HfF4(100), ligand transfer F* + AlCl(CH3)2 → Cl* + AlF(CH3)2, which hands Cl to a top Hf atom (originally bonded to 6 F), 1.52 nm² cell by transition-state theory on RPBE//r²SCAN+rVV10 (remark: r2SCAN+rVV10 missed its lab check on barriers; a higher saddle may lie on the way; a lower path may exist; the products lie above the transition state) -> common logarithm of the elementary-step rate constant in s⁻¹ at 150 °C, referenced to the adsorbed state 10.6, common logarithm of the elementary-step rate constant in s⁻¹ at 250 °C, referenced to the adsorbed state 11.0, common logarithm of the elementary-step rate constant in s⁻¹ at 350 °C, referenced to the adsorbed state 11.2
solid In(CH2tBu)(acac)(Me) (CH2tBu has SMILES CC(C)(C)[CH2-]), crystal of discrete molecules packed in P21/c, 4 f.u. in the primitive cell by rev-vdW-DF2 (remark: this method missed its lab check on differences between like compounds; melting and decomposition are ignored; this method overstates metal-organics' vapor pressures, on average over tenfold; this functional's sublimation energies depend on the pseudopotentials) -> log10(p_vap/Pa) at 25 °C -0.2, log10(p_vap/Pa) at 75 °C 2.4, log10(p_vap/Pa) at 125 °C 4.3, T_sub(P_vap = 1 Torr) 343 K